Calculated properties

## wolframite-type MnMoO₄ (P2/c)
r2SCAN+U results
overpotential for the oxygen evolution reaction (OER): 0.94 V
Gibbs free energy change for converting adsorbed OH to adsorbed O: 2.17 eV
ΔG(*OH): 1.21 eV

## Mn2O3 (R-3), face: (0 0 1)
r2SCAN+U results
overpotential for the oxygen evolution reaction (OER): 0.56 V
Gibbs free energy change for converting adsorbed OH to adsorbed O: 1.79 eV
ΔG(*OH): 0.86 eV

## Zn3CoO4 (Pmn21), face: (2 1 0), u: Co 4
r2SCAN+U with 4 eV on Co results
overpotential for the oxygen evolution reaction (OER): 1.02 V
Gibbs free energy change for converting adsorbed OH to adsorbed O: 2.25 eV
ΔG(*OH): 0.78 eV

## wolframite-type FeWO₄
r2SCAN+U results
overpotential for the oxygen evolution reaction (OER): 1.24 V
Gibbs free energy change for converting adsorbed OH to adsorbed O: 2.47 eV
ΔG(*OH): 0.79 eV
unsigned offset of the step free energy ΔG(OH → O) from 1.6 eV: 0.87 eV